Computed values

According to PET-MAD-S 1.6 (machine-learned potential), HgHfF6 (Fm-3m) has a formation energy of -3.12 eV per atom.

At the MACE-MPA-0 (machine-learned potential) level, IrPtAl4 (C2/m, monoclinic) shows a formation energy of -0.71 eV per atom.

At the r2SCAN meta-GGA level, Hf2Co3Al (R-3m, rhombohedral) shows a formation energy of -0.36 eV per atom.

At the MACE-MPA-0 (machine-learned potential) level, Mn3CoSn8 (P422, tetragonal) shows a formation energy of -0.02 eV per atom.

At the DFT-LDA level, BeHg2MgTe4 (I-4) (remark: doubtful: it includes the strain energy of another functional's geometry) shows a formation energy of -0.35 eV per atom.

According to HSE06 hybrid DFT, AuCuSb2 (Amm2, orthorhombic) (remark: doubtful: it includes the strain energy of another functional's geometry) has a formation energy of 0.02 eV per atom.

At the HSE06 hybrid DFT level, ordered Cd0.5Hg0.5S0.25Se0.75 (Pm, monoclinic) shows a formation energy of -0.51 eV per atom.

At the HSE06 hybrid DFT level, Y2SiS (P4/mmm) shows a formation energy of -1.59 eV per atom.

According to HSE06 hybrid DFT, W3Rh5 (Amm2, orthorhombic) has a formation energy of -0.25 eV per atom.

According to DFT (PBEsol), NaRbK2OI2 (I4mm, tetragonal) has a formation energy of -1.38 eV per atom.

According to vdW-DF-cx, SrMg6Al2 (P4/mmm) has a formation energy of -0.10 eV per atom.

At the HSE06 hybrid DFT level, ordered AgIn0.5Al0.5SSe (P1, triclinic) shows a formation energy of -0.69 eV per atom.

At the SOGGA level, Pd2PtAl3 (P4/mmm) shows a formation energy of -0.91 eV per atom.

At the SevenNet-0 (machine-learned potential) level, BaAl2O4 (P6322) shows a formation energy of -3.10 eV per atom. Experiment gives BaAl2O4 (P63) a formation enthalpy of -2327.6 kJ/mol (298 K).

According to DFT (PBEsol), ordered Ta0.5Nb0.5Cr2C2N (Imm2, orthorhombic) has a formation energy of -0.39 eV per atom.

At the PET-OMAD-S (machine-learned potential) level, SrAgZnGa2 (I-4m2, tetragonal) shows a formation energy of -0.35 eV per atom.

At the vdW-DF-C09 level, Sc4As3S (Cmmm, orthorhombic) (remark: doubtful: it includes the strain energy of another functional's geometry) shows a formation energy of -1.69 eV per atom.

According to MS2, Pb2ClF5 (I4mm, tetragonal) (remark: doubtful: it includes the strain energy of another functional's geometry) has a formation energy of -1.88 eV per atom.

At the DFT (PBEsol) level, Ag2ZnVTe4 (I-4, tetragonal) shows a formation energy of -0.08 eV per atom.

At the HSE06 hybrid DFT level, TaZr2CN2 (I4mm, tetragonal) (remark: doubtful: it includes the strain energy of another functional's geometry) shows a formation energy of -1.32 eV per atom.

According to r2SCAN meta-GGA, MgHf2C (R3m, rhombohedral) has a formation energy of -0.55 eV per atom.

According to DFT (PBEsol), SrAg2Al2 (I4/mmm, tetragonal) has a formation energy of -0.25 eV per atom.

At the TM level, HgCd6SeTe6 (R3m, rhombohedral) (remark: doubtful: it includes the strain energy of another functional's geometry) shows a formation energy of -0.30 eV per atom.

At the MACE-MPA-0 (machine-learned potential) level, BaSrMgAs2 (Cmc21) shows a formation energy of -1.06 eV per atom.

According to MS-PBEl, ordered In0.5Ga2.5BSb4 (R3m, rhombohedral) (remark: doubtful: it includes the strain energy of another functional's geometry) has a formation energy of 0.13 eV per atom.

At the optPBE-vdW level, Ca3Al2Se6 (R3, rhombohedral) shows a formation energy of -1.43 eV per atom.

According to SG4, Sc2Ir3Zn (P-3m1) has a formation energy of -0.70 eV per atom.

At the WC level, Sc2AlN3 (C2/m) (remark: doubtful: it includes the strain energy of another functional's geometry) shows a formation energy of -2.04 eV per atom.

At the DFT (PBEsol) level, Cd3ZnSTe3 (P3m1) shows a formation energy of -0.41 eV per atom.

At the mBEEF level, Ga3Al4P3As4 (R3m, rhombohedral) (remark: doubtful: it includes the strain energy of another functional's geometry) shows a formation energy of -0.59 eV per atom.

According to r²SCAN+rVV10, Zr2VWCo2Si4 (C222, orthorhombic) has a formation energy of -0.48 eV per atom.

At the SevenNet-l3i5 (machine-learned potential) level, ordered YMn2Sn0.5Si1.5 (Amm2, orthorhombic) shows a formation energy of -0.53 eV per atom.